DFT results

compound, system, functional, remark, transition level above valence band of amorphous InGaZnO4 (+2/+1) [eV], transition level above valence band of amorphous InGaZnO4 (+1/0) [eV]
V_O with added S near the a-SiO₂/a-InGaZnO₄ interface, 3.3 Å into the a-InGaZnO₄ from interface 1, TASK, one site in one model; a metastable level in HSE06; the glass itself may hold the carrier; the same calculation in HSE06 missed its lab check, 1.52, 0.35